DFT results

gaseous HfCl3(O2CH)⁻, doublet, anion of: trichloro(formato)hafnium; ωB97X-D3(BJ); Hirshfeld spin population on the formato ligand 0.06